1. amorphous InGaZnO4 of low density (4.75 g/cm³), O atom (bonded to 1 In and 2 Zn; 3.28 Å from the defect) at interstitial H (charge +1; as a hydroxyl; nearest metals In at 2.6 Å, In at 2.6 Å, In at 3.0 Å, Ga at 3.0 Å and Zn at 3.3 Å): DFT (r2SCAN) (remark: such values missed their lab check; a learned potential made the glass) ¹⁷O NMR quadrupolar coupling parameter C_Q 4.69 MHz, quadrupolar asymmetry parameter ηQ 0.83
2. amorphous oxide with a metal composition of In:Ga:Zn = 2:1:1, O atom (bonded to 1 In, 1 Ga and 1 Zn; 3.88 Å from the defect) at interstitial H (charge -1; as a hydroxyl; nearest metals In at 2.5 Å, In at 2.7 Å, Zn at 2.7 Å, In at 2.8 Å and Ga at 3.0 Å): HSE06 on r²SCAN geometries (remark: such values missed their lab check; a learned potential made the glass; metals trap two of the electrons, and in HSE06 such forms are almost never as stable as charge +1; includes a lasting rearrangement of the glass) ¹⁷O NMR quadrupolar coupling parameter C_Q 5.74 MHz
3. amorphous In-Ga-Zn oxide (In:Ga:Zn = 1:1:4), O atom (bonded to 2 In, 1 Ga and 1 Zn at 1.83 to 2.35 Å), defect-free, quenched sample 2: LAK on r²SCAN geometries (remark: such values missed their lab check; a learned potential made the glass) ¹⁷O NMR quadrupolar coupling parameter C_Q -2.48 MHz
4. amorphous oxide with a metal composition of In:Ga:Zn = 2:2:1, O atom (bonded to 3 Ga at 1.84 to 1.99 Å), quenched structure 5, no defects: LAK on r²SCAN geometries (remark: such values missed their lab check; a learned potential made the glass) ¹⁷O NMR quadrupolar coupling parameter C_Q 4.99 MHz
5. amorphous form of Ga2O3, O atom (bonded to 4 Ga; 3.22 Å from the defect) at an O vacancy (charge 0; the missing O was bonded to 3 Ga; nearest metals Ga at 1.6 Å, Ga at 1.6 Å, Ga at 1.9 Å, Ga at 3.4 Å and Ga at 3.5 Å): DFT (r2SCAN) (remark: such values missed their lab check; a learned potential made the glass) ¹⁷O NMR quadrupolar coupling parameter C_Q 2.23 MHz, quadrupolar asymmetry parameter ηQ 0.46
6. amorphous form of In2O3, O atom (bonded to 4 In; 3.94 Å from the defect) at an O vacancy (charge +2; the missing O was bonded to 4 In; nearest metals In at 2.1 Å, In at 2.2 Å, In at 2.9 Å, In at 3.0 Å and In at 3.9 Å): LAK on r²SCAN geometries (remark: such values missed their lab check; a learned potential made the glass) ¹⁷O NMR quadrupolar coupling parameter C_Q -1.85 MHz
7. amorphous oxide with a metal composition of In:Ga:Zn = 3:1:2, O atom (bonded to 3 In and 1 Zn at 1.88 to 2.28 Å), quenched structure 6, no defects: DFT (r2SCAN) (remark: such values missed their lab check; a learned potential made the glass) ¹⁷O NMR quadrupolar coupling parameter C_Q -2.84 MHz, quadrupolar asymmetry parameter ηQ 0.59
8. amorphous oxide with a metal composition of In:Ga:Zn = 1:3:2, O atom (bonded to 2 Ga and 1 Zn at 1.84 to 2.03 Å), quenched structure 7, no defects: r²SCAN with semicore states (remark: such values missed their lab check; a learned potential made the glass) ¹⁷O NMR quadrupolar coupling parameter C_Q 5.31 MHz